Computed values

## Hf3Pt4Sb4 [I-42m]
HSE results
calculated band gap: 1.28 eV

## CoGe3 [Cmce], without spin polarization
r²SCAN results
calculated density: 7.42 g/cm³
cohesive energy: 4.00 eV/atom
density of states at the Fermi level: 0.415 per eV per atom

## CoRhBi2 [Pmm2]
r2SCAN+rVV10 results
formation energy from the elements: 0.17 eV/atom

## GeSb2S7 [P21]
r2SCAN+rVV10 results
calculated density: 3.43 g/cm³
formation energy with respect to competing phases: 47 meV per atom
cohesive energy: 3.35 eV/atom